First-principles data

We ran DFT (PBEsol) on 4H-silicon carbide (remark: doubtful: it includes the strain energy of another functional's geometry) and found that its energy relative to the P3m1 phase is -450.8 meV/atom.